With optB88-vdW//rev-vdW-DF2, we obtain for the reaction Rh(EtCp)(chd)* + O* → Rh(cyclo[C(CHCH3)CHCHCHCH])(chd)* + OH* on Rh(211) precovered with 7.9 O per nm² (1.78 nm² cell, chd: 1,3-cyclohexadiene) (remark: the same calculation in rev-vdW-DF2 missed its lab check on clean surfaces' barriers; the layer rearranges into a higher form than its reference, and a lower one may exist; an adsorbate's ring lies on the surface, and has nearly left its metal) an activation barrier with respect to the separately adsorbed reactants of 1.17 eV.
Calculations on the reaction hfac* + CH3OH* → Hhfac* + CH3O* on Ir(211) (Hhfac: hexafluoroacetylacetone (enol), hfac: hexafluoroacetylacetonate) with r2SCAN+rVV10//rev-vdW-DF2 (remark: the same calculation in rev-vdW-DF2 missed its lab check) yield an activation barrier with respect to the separately adsorbed reactants of 0.17 eV.
Calculations on the reaction MoHCp(CO)3* + H* → MoH(CO)3* + CpH* on Mo(110) precovered with 11.4 H per nm² (1.75 nm² of surface per periodic cell) with optB88-vdW//rev-vdW-DF2 (remark: the same calculation in rev-vdW-DF2 missed its lab check on clean surfaces' barriers; it may split as it lands; the barrier may be far too high, as the path may not begin at the reactant's lowest pose; the path's real top is probably higher; only an estimate, as no saddle converged) yield an activation barrier with respect to the separately adsorbed reactants of 3.94 eV.
With rev-vdW-DF2, we obtain for the surface step Mo(OH)Cl4* + H* → MoCl4* + H2O* on the Mo/Si-terminated (110) surface of tetragonal MoSi2 (remark: this method missed its lab check; the saddle is only one stage's, and another may be higher; DFT didn't follow the whole path) an activation barrier with respect to the separately adsorbed reactants of 1.13 eV.
With rev-vdW-DF2, we obtain for the reaction Al(CH3CH(CH2)CH3)3Cl* + NiCl* → Al(CH3CH(CH2)CH3)2Cl* + Ni(CH3CH(CH2)CH3)Cl* on Al-terminated Ni2Al3(10-11) (remark: this method missed its lab check; the saddle is only one stage's, and another may be higher; DFT didn't follow the whole path; the saddle is mainly another motion than the bond's breaking) an activation barrier with respect to the separately adsorbed reactants of 0.70 eV.
Calculations on the reaction HCl* + O* → OH* + Cl* on Al/Cu-terminated η2-CuAl(001) (axes b < c < a) with r2SCAN+rVV10//rev-vdW-DF2 (remark: the same calculation in rev-vdW-DF2 missed its lab check) yield an activation barrier with respect to the separately adsorbed reactants of 0.08 eV.